PBEsol gives KBiF₄ (potassium bismuth fluoride) in R3̄m (remark: doubtful) an electron effective mass of 1.32 m_0. LAK predicts that beta-Si3N4 in P63/m has an electron effective mass of 0.49 m_0. Experiment gives Si3N4 (amorphous) an electron mass of 0.5 m_e (film, approximate value). PBEsol gives BaSrHf₂O₆ in P4/mmm, No. 123 ([110]–[001] shear strain: +2.4%) (remark: doubtful: the result may have an error that comes from the set-up or the analysis) an electron effective mass of 0.46 m_0. r2SCAN predicts that Ba2ZrSnO6 in P4/mmm (+2.4% biaxial strain in the (001) plane, other dimensions held) has an electron effective mass of 0.31 m_0. r2SCAN+rVV10 gives SrAl$_{2}$HfO$_{6}$ in R32 an electron effective mass of 0.74 m_0. PBEsol predicts that ScCdInO$_{4}$ in R3m has an electron effective mass of 0.24 m_0. PBE gives ScAlN2 in Pm an electron effective mass of 0.35 m_0. PBEsol gives Sr$_{4}$ZrSn$_{3}$O$_{12}$ in Pmmm (P = 2 GPa) an electron effective mass of 0.29 m_0. PBEsol gives InLiH2F2 in R3m (at 4 GPa) an electron effective mass of 0.48 m_0. r2SCAN gives SnGeN2 in Ima2 (+1.5% biaxial strain in the (001) plane, other dimensions held) an electron effective mass of 0.27 m_0. vdW-DF-cx gives cubic perovskite barium zirconate ([110] axis strained by -2.4%, remaining dimensions unchanged) an electron effective mass of 0.46 m_0. LDA gives ScGa2PO7 in Cm (-1.5% uniaxial strain along [010]) an electron effective mass of 0.47 m_0. PBEsol gives In2AlGaO6 in R3 an electron effective mass of 0.22 m_0. PBE predicts that ordered GeS$_{0.5}$Te$_{0.5}$ in Cm (+1.2% uniaxial strain parallel to [100]) has an electron effective mass of 0.19 m_0. mBJ gives lithium strontium orthosilicate (Li$_{2}$SrSiO$_{4}$) in P3$_{1}$21 (under +3.38% shear between [11-20] and [1-100]) an electron effective mass of 0.71 m_0. PBE gives ordered Hf$_{0.5}$Zr$_{0.5}$O$_{2}$ in P2$_{1}$ ((100) plane strained biaxially by -1.6%) (remark: doubtful) an electron effective mass of 1.69 m_0.